First-principles data

compound; space group; case; functional; remark; result
amorphous Al2O3 sandwiched between TiN(001) electrodes with 5.2 additional O atoms/nm²; -; "O atom (bonded to 3 Al at 1.77 to 1.90 Å; 2.4 Å from the defect's centre; 4.1 Å into the amorphous Al2O3 from the electrode's outer plane) at an O vacancy (3.8 Å into the amorphous Al2O3 from the electrode's outer plane) in a stack"; r2SCAN ΔSCF; "atoms' shifts narrowly missed their lab check; one small model of the interface; the stack has a lower, rebuilt form"; core-level O 1s binding-energy shift (relative to the same atom without the defect) 0.68 eV
SiO2 (amorphous, dried, strained and exposed Si, free OH: 1.4/nm²); -; "O atom (in OH; bonded to H, and to Si of the surface; accepting an H bond from O, donating an H bond to O) of reacted H2O (split into OH (on Si) and H (on O)), areal coverage of 0.69 per square nanometer"; HSE06 ΔSCF on r2SCAN+rVV10 geometries; "not checked against measurements; one small patch, and a learned potential made the glass; the surface is metastable, as it has a lower form; other products may be lower"; core-level O 1s binding-energy shift (relative to O bonded to 2 H in gaseous H2O) -1.04 eV
amorphous InGaZnO4 surface with OH at an areal density of 6.9 nm⁻²; -; "O atom (in C5H8InO3; bonded to C and In; one of 2 alike) of the adsorbed product of the step O-In(acac)2* + H2O → O-In(OH)(acac)* + Hacac (earlier: In(acac)3 binds at O-H and loses acac as Hacac), areal coverage of 0.86 per square nanometer"; HSE06 ΔSCF on r2SCAN+rVV10 geometries; "not checked against measurements; one small patch, and a learned potential made the glass; the surface is metastable, as it has a lower form; the product may have lower forms"; core-level O 1s binding-energy shift (relative to O bonded to C and In in gaseous In(acac)3) -0.06 eV
H/4H-SiC(0001) (1 ML, atop Si); -; "O atom (in H3O4Ru; bonded to Ru) of reacted RuO4 (split into ORu (on C and Si) and 3 × OH (with H from the slab, on Si)), areal coverage of 1.02 per square nanometer"; PBEsol ΔSCF on r2SCAN+rVV10 geometries; "not checked against measurements; other products may be lower"; core-level O 1s binding-energy shift (relative to O bonded to Ru in gaseous RuO4) -4.85 eV
monoclinic HfO2; P21/c, no. 14; tungsten replacing hafnium, charge +2, atom: O with 1 W at 1.87 Å and 2 Hf at 2.20 to 2.26 Å, 1.9 Å from the defect; r2SCAN ΔSCF; such values missed their lab check; "core-level O 1s binding-energy shift (relative to the same site in the perfect crystal) 1.36 eV; core-level O 1s binding-energy shift (relative to the mean over O's sites in the perfect crystal) 1.11 eV; initial-state part of the O 1s shift (relative to the same site in the perfect crystal) 1.76 eV; final-state (screening) part of the O 1s shift (relative to the same site in the perfect crystal) -0.40 eV"
TiN(111)/o-Hf0.5Zr0.5O2/TiN(111) capacitor with 5.6 excess O atoms/nm²; -; "O atom (bonded to 2 Zr at 2.05 to 2.10 Å and 1 Hf at 2.10 Å; 2.9 Å from the defect's centre; 3.6 Å into the orthorhombic Hf0.5Zr0.5O2 from the electrode's outer plane that the polarization points away from) at an O vacancy (1.3 Å outside the electrode's outer plane that the polarization points away from) in a stack"; r2SCAN ΔSCF; "atoms' shifts narrowly missed their lab check; one small model of the interface; the oxide has a head-to-head domain wall; the shift's zero is unsure by a few tenths of an eV"; core-level O 1s binding-energy shift (relative to the mean line 3 to 5.5 Å from the metal in the orthorhombic Hf0.5Zr0.5O2 without the defect) -0.49 eV
amorphous In-Ga oxide (In:Ga = 1:1); -; "O atom (neighbours Ga at 1.82 Å (which has 4 O), Ga at 1.90 Å (4 O), In at 2.25 Å (5 O), In at 2.56 Å (7 O); 2.57 Å from the defect) at an O vacancy (charge +2; the missing O was bonded to 2 In and 1 Ga; nearest metals Ga at 2.5 Å, In at 2.5 Å, In at 2.6 Å, Ga at 2.7 Å and In at 3.4 Å)"; HSE06 ΔSCF on r2SCAN geometries; "not checked against measurements; a learned potential made the glass; without the cell's charged background, about 0.2 eV higher per unit of positive charge"; core-level O 1s binding-energy shift (relative to its element's mean in the defect-free film) 0.97 eV
monoclinic ZrO2; P21/c, no. 14; oxygen self-interstitial, charge +2, atom: O with 2 O at 1.47 to 1.49 Å and 2 Zr at 2.29 to 2.60 Å, part of the defect; PBEsol ΔSCF on r2SCAN geometries; "such values missed their lab check; less sure, as charge may have moved towards the hole"; core-level O 1s binding-energy shift (relative to the mean over O's sites in the perfect crystal) 5.36 eV